DFT-r2SCAN predicts that vacancy-ordered double perovskite Rb2MoCl6 has an average volume per atom of 28 Å^3/atom.
SevenNet-0 (machine-learned potential) predicts that La2IrSn4 (Amm2, no. 38) has an average volume per atom of 27 Å^3/atom.
DFT-HSE06 predicts that Ba2ZrTiO6 (P4/mmm) has a theoretical Eg^dir of 3.377 eV.
r2SCAN+D3(BJ) predicts that LaB6 (Pm-3m, no. 221) (at 10 GPa) has a density of states within about 0.2 eV of the Fermi energy of 0.112 states/eV per atom.
DFT-PBE gives Ti3VO8 (C2/m, no. 12) (+5.4% [010]/[100] shear strain) (remark: doubtful) a density of states within about 0.4 eV of the Fermi energy of 0.277 states/eV per atom and a spin polarization near EF of 89.33 %.
GW (G₀W₀@PBE) gives rock salt NaF (+1% axial strain in the [110] direction) a theoretical Eg^dir of 10.32 eV. In the lab, unstrained NaF (Fm-3m) shows a band gap of 11.5 eV (approximate).
MACE-MPA-0 (machine-learned potential) gives ScInN2 (R-3m, no. 166) an elastic tensor component C44 of 83.40 GPa.
LAK predicts that Na2TaNbO6 (Pmm2, no. 25) (at 6 GPa) (remark: doubtful) has a mh* (harmonic average over directions) of 1.627 m0.